Calculated properties

SCAN run on ordered ZnGe0.5Si0.5SbAs [C2, No. 5] (remark: doubtful: it includes the strain energy of another functional's geometry) finished: energy of mixing ΔE_mix (reference states: Zn2GeSiAs4 and Zn2GeSiSb4, both in space group I-4) = 33.40 meV per atom